1. intermetallic La2Ni3 (space group Cmce), r²SCAN geometry, a < c < b setting: r²SCAN+SOC ballistic conductance per unit area across the (111) plane 0.455 ×10¹⁵ S/m²
2. L12 CuAu3, geometry optimized at the r²SCAN level: DFT (PBEsol) ballistic conductance per unit area across the (001) plane 0.682 ×10¹⁵ S/m², ballistic conductance per unit area across the (110) plane 0.715 ×10¹⁵ S/m², ballistic conductance per unit area across the (111) plane 0.696 ×10¹⁵ S/m²